First-principles data

When a Cl atom (in Cl3Hf; bonded to Hf; accepting an H bond from N; one of 2 alike) of the adsorbed product of the step N-H* + HfCl4 → N-HfCl3* + HCl on aminated (001)-oriented monoclinic HfO₂ with surface densities of 3.8 nm⁻² for bridging NH₂ and 3.8 nm⁻² for bridging OH (surface coverage 0.95 nm⁻²) is calculated with r²SCAN on r²SCAN+rVV10 geometries (remark: the surface is metastable, as it has a lower form; the product may have lower forms), the Bader charge of Cl (ground state) is -0.67 e, the Bader charge of Cl (with the core hole, counting its charge) is 0.07 e, the adsorbate's gain of Bader electrons with the core hole (which overstates the charge transfer) is 0.20 and the range of the initial-state Cl 2p3/2 shifts over the like atoms (highest less lowest) is 0.27 eV. When vacancy-mediated migration of Cu in zirconium (Zr) [P6₃/mmc] (substitutional on the Zr site, paired with V_Zr) is calculated with r²SCAN, the magnetic moment of Cu (in the lowest state) is 0.01 μB, the relaxation volume (in the lowest state) is -22.9 Å³ and the shortest Cu-Zr distance (in the lowest state) is 3.01 Å.